orthorhombic LaRu2B2 [Fddd] was studied in r²SCAN, where its density of states within about 0.2 eV of the Fermi level equals 0.402 states/eV per atom.

Within GGA-PBEsol, LaRh6In5 [Cmmm] is found to have an elastic Debye temperature of 274.9 K.